Calculated properties

Compound	Symmetry	System	Method	Remark	Result
BaCaZnAs₂	Cmc2₁	(110)-oriented surface, 8.4 Å slab	r2SCAN meta-GGA	-	calculated bandgap 1.49 eV
MnZnFe4O8	F-43m	Cd substituting for Fe, 1 in 8	r2SCAN meta-GGA	doubtful: the average over energy may be far from the value at the Fermi level itself, and can even change the other way	mean density of states in a window of roughly ±0.4 eV centred on EF 0.213 states/eV per atom; spin polarisation near the Fermi level 52.32 %